Calculated properties

According to ωB97M-V/SMD//B3LYP-D4 with no outer waters and a literature proton hydration energy, the aqueous equilibrium [Ag(C3H4N2)(H2O)2]⁺ ⇌ [Ag(C3H4N2)(OH)] + H2O + H⁺ (ligand, in any protonation state: imidazole) (remark: this method missed its lab check; the method's mean absolute error on like measurements is 4.1 log units) has a −log Ka at 25 °C of 8.3 and a standard Gibbs free energy of reaction at 25 °C of 47.5 kJ/mol. According to LC-ωPBE-D3(BJ)/SMD//B3LYP-D4, water attack that cleaves the Hf–N bond of the oxidized hafnium nitride surface model Hf(OH)₃-NHHf(OH)₃ in an aqueous medium (3 further explicit waters, in pure water, hydrolysis) (remark: this method missed its lab check; the change with temperature is unreliable; the metal has fewer neighbors than in many solids, so may react far more easily than its film; the metal may hold too few waters; ωB97M-V's barriers on metals are below measured ones; forms with a further bridge, which can be much lower, were left out) has a lg(k/s⁻¹) per bond from Eyring theory in pure H2O at 80 °C of 5.4 and a lg(k/s⁻¹) per bond from Eyring theory in pure H2O at 160 °C of 6.9. At the r2SCAN on HSE06 geometries level, C on O's site next to Mg on Si's site in alpha-quartz SiO2 (P3221) (charge -1, spin 1/2, about C1 symmetry, nucleus: Mg with 3 O at 1.85 to 2.41 Å and 1 C at 2.06 Å, part of the defect, 2.06 Å from the atom with the most spin) (remark: the isotropic part lacks core polarization) shows a ²⁵Mg isotropic hyperfine coupling constant of 9.16 MHz and a ²⁵Mg axial hyperfine parameter b (A∥ = a + 2b) of -0.35 MHz. At the r2SCAN level, a metal with a share of the trapped electrons at an O vacancy (charge 0) in amorphous InGaZnO4 of low density (4.75 g/cm³) (remark: such values missed their lab check; a learned potential made the glass; some sites aren't minima in HSE06; some sites include a lasting rearrangement of the glass) shows a mean absolute ⁷¹Ga quadrupolar coupling constant C_Q over 16 sites where that atom is Ga of 18.3 MHz, a minimum absolute ⁷¹Ga quadrupolar coupling constant C_Q among 16 sites where that atom is Ga of 10.0 MHz, a largest magnitude of the ⁷¹Ga quadrupole coupling constant C_Q over 16 sites where the metal is Ga of 27.1 MHz and a standard deviation (1σ) of the magnitude of the ⁷¹Ga quadrupolar coupling constant C_Q over 16 sites where that atom is Ga of 6.5 MHz. At the RPBE//rev-vdW-DF2 level, the reaction CH3CH2OH* → CH2CH2OH* + H* on Ni(111) shows an energy barrier for the surface reaction from the adsorbed initial state of 1.09 eV and a transition-state energy referenced to the vapour-phase reactant of 1.17 eV. According to r2SCAN, Ta at the Cu(111)/β-Si₃N₄(0001) coincidence interface (one solute atom per 0.50 nm², matched at 9:1 surface cells, rotated by 0°, Si3N4 strained by -0.3% and -0.3%) (remark: this method missed its lab check; an idealized interface, with no sites tried inside the Si3N4; the fracture surfaces are metastable; the conductor would break within itself first) has a ΔW_sep per solute atom (Rice-Wang), solute on the Cu fracture surface, negative for embrittlement of 0.67 eV and a change in ideal work of separation per area, solute remaining on the Cu surface of 0.22 J/m^2. At the r2SCAN+rVV10 level, perovskite CaTiO₃:La,Al (6 La_Ca + 6 Al_Ti per 8 f.u.) (one quasi-random cell, stress-free, space group Amm2, pseudocubic axes a ≤ b ≤ c) (remark: not checked against measurements; includes local shifts around the defects) shows a site-averaged Ti polar displacement δa of 0.000 Å, an average Ti polar off-centering along b of 0.059 Å, a site-averaged Ti polar displacement δc of 0.059 Å and an ionic polarization calculated from formal charges of 0.6 μC/cm². According to RPBE//rev-vdW-DF2, the dissociation of adsorbed CH₃CO into adsorbed CH₂CO and H on Rh(111) (remark: not checked against measurements) has a reaction energy with each species adsorbed separately of 0.43 eV. At the r2SCAN+rVV10 level, a single Cu adatom on the Cu_0.75Si_0.25 surface alloy on Cu(111) (alloyed in the top layer only) (remark: not checked against measurements; the added element's arrangement is assumed) shows an Ed (hopping, easiest direction) of 0.224 eV. According to HSE06-D3(BJ)//r2SCAN+rVV10, the reaction Al(CH3)3(g) + H* → Al(CH3)2* + CH4(g) (exchange with a surface group; the two bonds swap partners) at a surface C atom on H-covered 4H-SiC(000-1) (0.98 nm² cell) (remark: not checked against measurements) has a reactant adsorption energy (negative if bound) of -0.59 eV, an E(separated products) − E(separated reactants) of -0.85 eV, a reaction energy from isolated reactants to adsorbed products (before desorption) of -1.04 eV and a desorption energy E_des of the gaseous product of 0.19 eV. At the HSE06 level, Rh on Al's site in alpha-Al2O3 (R-3c) (net spin 1 μB at charge +1 and 0 μB at charge 0) (remark: such values missed their lab check) shows a spectral width of the emission at T = 0 K (e⁻ capture, initial q = +1) of 0.71 eV. At the PBE0-D3(BJ)//ωB97X-D3(BJ) level, the gas-phase reaction CH3CH2OH + SiH(OSiH3)3 → H2 + Si(OSiH3)3(OCH2CH3) (second reactant: a molecular model of a hydride; surface modeled: silica) (remark: not checked against measurements) shows a ΔH_rxn at 298 K of -106.6 kJ/mol. According to transition-state theory on r2SCAN+rVV10 (no better than guessing on published processes), the initial uptake of isopropoxodimethylaluminium after the inhibitor acetylacetone (enol) (100 Pa; a full layer wherever it stays) on bare W(110) versus amorphous SiO2 with 4.1 OH per nm² (precursor at 10 Pa) (remark: this method missed its lab check on sticking probabilities; first steps on ideal surfaces, not a film's selectivity; one patch of a glass that a learned potential made; the limits are for a further step that takes 1 s or no time; the reference surface relaxed to a lower form; the slab has a lower form; this approach missed its lab check on selectivity; uptake on SiO2 may be too high; uptake on W(110) is rough) has a lower bound on the base-10 logarithm of the uptake rate on W(110) relative to SiO₂ at 150 °C of -11.6, a lower bound on the base-10 logarithm of the uptake rate on W(110) relative to SiO₂ at 250 °C of -13.2, a lower bound on the base-10 logarithm of the uptake rate on W(110) relative to SiO₂ at 350 °C of -14.2, an upper limit of log10 of the uptake rate on W(110) over that on SiO₂ at 150 °C of -10.2, an upper limit of log10 of the uptake rate on W(110) over that on SiO₂ at 250 °C of -9.6 and an upper limit of log10 of the uptake rate on W(110) over that on SiO₂ at 350 °C of -9.1. According to scalar-relativistic r2SCAN, an isolated pair of neutral Sc and Hg atoms (lowest electronic state found, spin-unrestricted) has a number of excess majority-spin electrons at a distance of 1.3 Å of 3, a number of excess majority-spin electrons at a distance of 1.4 Å of 3, a number of excess majority-spin electrons at a distance of 1.5 Å of 3, a number of excess majority-spin electrons at a distance of 1.6 Å of 3, a number of excess majority-spin electrons at a distance of 1.8 Å of 3 and a number of excess majority-spin electrons at a distance of 2 Å of 3. According to optB88-vdW//rev-vdW-DF2, the reaction SiF* → F* + Si* on Ni/Si-terminated NiSi(010) (axes b < a < c) (remark: the same calculation in rev-vdW-DF2 missed its lab check) has an energy barrier for the surface reaction from the adsorbed initial state of 0.77 eV. According to rev-vdW-DF2, the dissociation of adsorbed CH₃CH₂CH₂CH into adsorbed CH₃CH₂CH₂C and H on Ru(101̄1) (remark: not checked against measurements) has a reaction energy with each species adsorbed separately of -0.96 eV.